| Crystal | System | Theory | Remark | Result |
|---|---|---|---|---|
| bare Cu(111) | ordered monolayer of the phosphonic acid C8H19O3P (R-PO(OH)2 → RPO3* + H2, R = octyl), 4.55 molecules per nm², 1 per cell | r2SCAN+rVV10 on rev-vdW-DF2 geometries | this kind of calculation missed its lab check; such changes were mostly too negative | Φ_coated − Φ_uncoated -1.18 eV |
| Ru(0001) (clean surface) | ordered monolayer of the amine C4H11N (R-NH2 → RNH2*, R = butyl), coverage 4.54 molecules nm⁻², 2 per surface cell | rev-vdW-DF2 | this kind of calculation missed its lab check; such changes were mostly too negative | Φ_coated − Φ_uncoated -2.93 eV |
| clean anatase TiO2(101) surface | ordered monolayer of the thiol C12H23F3S (R-SH → RS* + H*, R = 12,12,12-trifluorododecyl, H* on a surface anion), coverage 3.45 molecules nm⁻², 2 per surface cell | r2SCAN+rVV10 on rev-vdW-DF2 geometries | this kind of calculation missed its lab check; such changes were mostly too negative; protons moved, so the layer isn't quite the equation's product | work function change upon coating (vacuum level shift, no band bending) -0.39 eV |
| W(110) (clean surface) | ordered monolayer of the phosphonic acid C11H25O3P (R-PO(OH)2 → RPO3H* + ½ H2, R = undecyl), coverage 4.72 molecules nm⁻², 1 per surface cell | r2SCAN+rVV10 on rev-vdW-DF2 geometries | this kind of calculation missed its lab check; such changes were mostly too negative | Φ_coated − Φ_uncoated -3.19 eV |
| bare α-Al2O3(0001) | ordered monolayer of the carboxylic acid C19H38O2 (R-COOH → RCOO* + H*, R = octadecyl, H* on a surface anion), 2.56 molecules per nm², 1 per cell | rev-vdW-DF2 | this kind of calculation missed its lab check; such changes were mostly too negative; a surface atom has sunk, which raises the work function, and another form may be as low | work function change upon coating (vacuum level shift, no band bending) 0.79 eV |
| Mo(110) (clean surface) | ordered monolayer of the amine C8H19N (R-NH2 → RNH2*, R = octyl), coverage 4.09 molecules nm⁻², 2 per surface cell | optB88-vdW on rev-vdW-DF2 geometries | this kind of calculation missed its lab check; such changes were mostly too negative; noisy by about 0.05 eV | Φ_coated − Φ_uncoated -2.44 eV |
| pristine (001) facet of monoclinic-phase HfO2 | ordered monolayer of the phosphonic acid C12H11O3P (R-PO(OH)2 → RPO3H* + H*, R = biphenyl-4-yl, H* on a surface anion), coverage 3.79 molecules nm⁻², 2 per surface cell | r2SCAN+rVV10 on rev-vdW-DF2 geometries | this kind of calculation missed its lab check; such changes were mostly too negative; includes a rearrangement of the surface | work function change upon coating (vacuum level shift, no band bending) -1.90 eV |